DFT results

Formula; Symmetry; System; Functional; Remark; Result; expt.
YB; Cmcm, No. 63; (100) slab, 7.0 Å slab; HISS; -; DOS within ~0.2 eV of EF 0.412 states/eV per atom; -
RuVBaO6; P312, No. 149; (11-20) slab, 10.2 Å slab; HSE06; not the ground state; electron affinity χ 4.4 eV; -
NiSbTe; P213; (001) surface, 12.5 Å film; LDA; -; work function Φ 4.8 eV; -
Cu3NiCo; I4mm, No. 107; (110) slab, 5.3 Å slab; PBEsol; -; total magnetic moment per atom 0.5 Bohr magnetons per atom; -
Pb3S2Se; P21/m, No. 11; -; PET-MAD-S 1.6 (machine-learned potential); -; minimum optical phonon frequency ω_min at the Γ point (imaginary modes negative) 29.34 cm-1; -
AlMn; Pm-3m, No. 221; substitutional Si on the Al site, on 1 of 16 sublattice sites; PBEsol+DMFT; -; "largest persistent d-electron local moment in the paramagnet 2.395 μ_B; largest instantaneous d-shell magnetic moment 2.853 μ_B"; -
TaSnS2Se2; P-1; -; LDA; -; DOS within ~0.4 eV of EF 0.334 states/eV per atom; -
Cu3Co; P-6m2, No. 187; (11-20) slab, 5.0 Å slab; PBEsol; -; "DOS within ~0.2 eV of EF 0.715 states/eV per atom; DOS spin polarization near EF -42.25 %; maximum site-projected spin moment 1.801 μ_B"; -
Hg2SeTe; Pmn21, No. 31; (100) slab, 4.5 Å slab; LDA; doubtful: it includes the strain energy of another functional's geometry; surface formation energy 0.2 J/m2; -
GaSb; P42/mnm, No. 136; -; r2SCAN; -; "calculated largest spacing between adjacent energy levels near the Fermi level 0.407 eV; calculated occupied-unoccupied gap 0.407 eV"; GaSb (zincblende, F-43m): band gap = 0.75 eV (300 K, direct)
CaSrO4; C2/m, No. 12; (010) slab, 4.7 Å slab; HISS; -; electron affinity χ 0.7 eV; -
MoVSe4; Pmma; -; r2SCAN; -; "DOS within ~0.4 eV of EF 0.390 states/eV per atom; DOS spin polarization near EF -22.38 %; maximum site-projected spin moment 0.859 μ_B"; -
Zn2PdHf; F-43m, No. 216; (110) slab, 8.9 Å slab; PBEsol; -; surface formation energy 1.6 J/m2; -
InAuPd4; C2/m, No. 12; (100) slab, 16.8 Å slab; HISS; -; work function Φ 4.4 eV; -
Os4Si3Ge; R3, No. 146; -; evGW0@PBEsol; -; calculated electronic band gap 0.8 eV; -
Ga7PAs5Sb; P1; Si substituting for Ga (site 3 of 7), 1 in 14; HSE06; -; "calculated largest spacing between adjacent energy levels near the Fermi level 0.962 eV; calculated occupied-unoccupied gap 0.000 eV"; -